Calculated properties

Task: estimate the HSE result for the nitrogen–zinc complex (N_O–Zn_Sn) in rutile SnO2 [P42/mnm] (charge +2, spin 1/2, about C1 symmetry, nucleus: Sn with 6 O at 2.02 to 2.14 Å, 3.18 Å from the atom with the most spin) (remark: the isotropic part lacks core polarization).
Answer: Fermi contact term of the ¹¹⁹Sn hyperfine interaction 36.9 MHz and ¹¹⁹Sn dipolar hyperfine coupling T (A∥ = a_iso + 2T) 1.50 MHz